Crystal, Symmetry, Functional, Result
Mg₂RhIn, "Cmcm, #63", r²SCAN, mean distance from Mg to its 12 nearest neighbours 2.927 Å
Mg4In4Ga, Cm, r²SCAN, mean distance from Mg to its 12 nearest neighbours 3.176 Å; mean distance from In to its 12 nearest neighbours 3.188 Å
MgCd₂Sc₆In₃, "C2/m, #12", r²SCAN, mean distance from Mg to its 12 nearest neighbours 3.213 Å; mean distance from Cd to its 12 nearest neighbours 3.208 Å
AuCu4Mg3Zn, Fmm2, r²SCAN, mean distance from Mg to its 12 nearest neighbours 2.787 Å